Simulation summary

We ran DFT (r2SCAN) on monoclinic HfLi2K2S4 (C2/m) and found that its energy above hull is 0.0 meV/atom, its cohesive energy is 4.22 eV/atom, its density is 3.45 g/cm³ and its formation energy with spin-orbit coupling is -1.659 eV/atom.

When orthorhombic PdSc4Ge3 (Pmm2) is calculated with hybrid DFT (HSE06), the computed band gap is 0.0 eV.